{"compound": "dissociation of adsorbed Si3H8 into adsorbed SiH3SiH2SiH2 and H on W-covered, Si-terminated tetragonal WSi2(112) (18.5 W nm⁻²)", "system": "slab area 1.24 × 10⁻¹⁴ cm² per cell", "method": "r²SCAN+rVV10//rev-vdW-DF2", "remark": "the same calculation in rev-vdW-DF2 missed its lab check on clean surfaces' barriers; an adsorbate has partly split; an adsorbed state may be short-lived; the layer is metastable; no saddle, as the path falls straight to the products; a reactant or product has no intact minimum; further bonds break past the saddle", "E_max(proposed path) − E(separately adsorbed products) [eV]": 0.16}
{"compound": "elementary step *H2O2 → 2 *OH on Mo(110) in the presence of 3.6 preadsorbed PF3 species per nm²", "system": "slab area 1.12 × 10⁻¹⁴ cm² per cell", "method": "RPBE//rev-vdW-DF2", "remark": "a lower path, on which other bonds change too, may exist; no saddle, as the path falls straight to the products; a reactant or product has no intact minimum", "E_max(proposed path) − E(separately adsorbed products) [eV]": 5.40, "energy of the highest point on the proposed path relative to the gas-phase reactant [eV]": -0.34}
{"compound": "AlH(CH3)2* → AlH(CH3)* + CH3* over RhAl(110) terminated by Al and Rh, Cl precoverage 5.9 nm⁻²", "system": "slab area 1.01 × 10⁻¹⁴ cm² per cell", "method": "r²SCAN+rVV10//rev-vdW-DF2", "remark": "the same calculation in rev-vdW-DF2 missed its lab check on clean surfaces' barriers; the layer rearranges into a higher form than its reference, and a lower one may exist; no saddle, and the path may rise further", "E_max(proposed path) − E(separately adsorbed products) [eV]": 0.42, "energy of the highest point on the proposed path relative to the gas-phase reactant [eV]": -2.14}
{"compound": "Ni(CH2CHCH2)* → Ni(CH2CCH2)* + H* on the Ni-terminated (100) surface of δ-Ni2Si (b < a < c setting) with 8.6 SiCl/nm² preadsorbed", "system": "slab area 1.05 × 10⁻¹⁴ cm² per cell", "method": "optB88-vdW//rev-vdW-DF2", "remark": "the same calculation in rev-vdW-DF2 missed its lab check on clean surfaces' barriers; an adsorbed state may be short-lived; the layer has a lower arrangement that the search missed; counts from the reactant's rearranged layer; the top may be too high, as its layer is in a higher form than the reactant's; a lower path may have been missed; no saddle, and the path may rise further", "E_max(proposed path) − E(separately adsorbed products) [eV]": 1.91}